DFT results

Calculations on the initial uptake of tetrakis(dimethylamido)hafnium after the inhibitor (dimethylamino)trimethylsilane (100 Pa; a layer with a one-molecule gap in each cell wherever it stays) on pair of bare W(110) and, as its reference, amorphous InGaZnO₄ with 6.9 OH/nm² (precursor at 10 Pa) with transition-state theory on optB88-vdW//r2SCAN+rVV10 (no better than guessing on published processes) (remark: r2SCAN+rVV10 missed its lab check on sticking probabilities; first steps on ideal surfaces, not a film's selectivity; one patch of a glass that a learned potential made; the slab has a lower form; this approach missed its lab check on selectivity; uptake on InGaZnO4 may be too low; uptake on W(110) may be too high) yield a log10 of the uptake rate on W(110) over that on InGaZnO4 (150 °C) of 12.8, a log10 of the uptake rate on W(110) over that on InGaZnO4 (250 °C) of 12.3 and a log10 of the uptake rate on W(110) over that on InGaZnO4 (350 °C) of 12.0.